| Compound | Case | Theory | Remark | Infrared intensity per cell, sum of the two in-plane polarizations [km/mol] |
|---|---|---|---|---|
| clean Si(111)-2×2 with adatoms | band of the bend of SiH bonded to four Si (2 modes per cell) at the reacting site after the step SiH3CH3(g) → SiH2CH3* + H* (at an adatom and the nearest rest atom (bare Si and bare Si)), 1.5 nm² cell | GGA-PBEsol | not checked against measurements; the product may have lower forms; rough, from few k-points | 650 |
| α-cristobalite SiO₂(101) slab bearing 4.9 single silanols (≡Si-OH) per square nanometer of surface | band of the O-H stretch of weakly hydrogen-bonded OH bonded to Si (4 modes per cell) at the reacting site before the step O-H* + MoOCl4 → O-MoOCl3* + HCl, cell covering 1.6 square nanometres | GGA-PBEsol | not checked against measurements; rough, from few k-points | 2100 |